* tetragonal Cu2NaPSe4 (space group I-42m): r²SCAN (remark: without LO-TO splitting) highest Γ-point phonon frequency 384 1/cm
* orthorhombic TiSiO4 (space group Pmc21): WC theoretical E_g 2.10 eV